Calculated properties

At the RPBE level, a single O adatom on Co(0001) shows a distance to the nearest Co atom (at the easiest hop's saddle) of 1.81 Å, a height above the clean surface's outermost atom (at the easiest hop's saddle) of 1.27 Å, a Bader charge (at the easiest hop's saddle) of -0.94 e and a magnitude of its Hirshfeld spin moment (at the easiest hop's saddle) of 0.25 μB.